At the PET-MAD-S 1.6+D3(BJ) (machine-learned potential) level, AsIn2P in P-4m2, tetragonal (biaxially strained by +1.6% in the (110) plane, cell otherwise fixed) shows a strain energy of 5.581 meV atom⁻¹ and an avg. in-plane stress (+ = tension) of 2.027 GPa.

At the PET-OMat-S (machine-learned potential) level, Ge5Si3 in R3m, rhombohedral (+3% (0001) biaxial strain) shows a strain energy of 19.48 meV atom⁻¹ and an avg. in-plane stress (+ = tension) of 4.343 GPa.

According to rigid-ion Morse (force field), GeO6SnZn2 in R3, rhombohedral (biaxially strained by +1.5% in the (0001) plane, cell otherwise fixed) has a strain energy of 6.814 meV atom⁻¹ and an avg. in-plane stress (+ = tension) of 6.874 GPa.

According to GFN1-xTB (tight binding), a freestanding sheet of PtSSe (ε_biax = -2% in plane) has a strain energy of 6.932 meV atom⁻¹ and an avg. in-plane σ2D (tension > 0) of -1.470 N/m.

At the PBEsol level, ZnSiN2 in R3m (+1.5% biaxial strain in the (0001) plane) shows a strain energy of 5.394 meV atom⁻¹ and an avg. in-plane stress (+ = tension) of 5.881 GPa.

At the PET-OMAD-S (machine-learned potential) level, Mo4Si10V in I4/mmm, tetragonal (+0.8% axial strain in the [001] direction) shows a strain energy of 1.112 meV atom⁻¹ and an applied uniaxial stress (σ > 0 for tension) of 3.323 GPa.

At the PBEsol level, Pb4S3Se in R-3m, rhombohedral (-3% (0001) biaxial strain) shows a strain energy of 12.38 meV atom⁻¹ and an avg. in-plane stress (+ = tension) of -2.540 GPa.

At the MACE-MPA-0 (machine-learned potential) level, AlB5N6 in Cm, monoclinic (biaxially strained by +2.4% in the (001) plane, cell otherwise fixed) shows a strain energy of 18.90 meV atom⁻¹ and an avg. in-plane stress (+ = tension) of 17.93 GPa.